When a (110) superlattice of perovskite SrTiO3 and SrHfO3 (1 and 1 cation planes in turn, stress-free) is calculated with r²SCAN+rVV10 (remark: not checked against measurements), the total energy relative to the perovskite end members (0.5 SrTiO3 + 0.5 SrHfO3) is 86.1 meV per formula unit.
We ran r²SCAN-D4//ωB97X-D3(BJ) on electron-impact polar dissociation of BCl gas to Cl⁻ + B⁺ (remark: not checked against measurements) and found that its thermochemical threshold at 0 K is 10.45 eV.
We ran optB88-vdW//rev-vdW-DF2 on HCN/C54-TiSi2(131) (Si/Ti-terminated, axis convention a < b < c) (remark: the same calculation in rev-vdW-DF2 missed its lab check on binding energies; the surface itself rearranges) and found that its harmonic free energy of adsorption at 10 Pa and 200 °C is -0.85 eV, its harmonic free energy of adsorption at 10 Pa and 300 °C is -0.59 eV and its harmonic free energy of adsorption at 10 Pa and 400 °C is -0.33 eV.
When an O atom (bonded to Mo) of intact adsorbed MoO2Cl2 on pristine am-InGaZnO4 surface (at a coverage of 0.86/nm²) is calculated with PBEsol ΔSCF on r²SCAN+rVV10 geometries (remark: its lab check passed, but had no case like this; one small patch, and a learned potential made the glass; partly dissociated, with a bond stretched by over 18%; at best metastable, as a reacted form is lower; less sure, as electrons probably drifted into a level that the hole pulls down), the O 1s XPS peak position on a binding-energy scale zeroed at the adsorbate-free surface's vacuum level and calibrated with one measured line is 537.22 eV and the E_B(O 1s) − E_B(substrate O 1s) is 1.13 eV.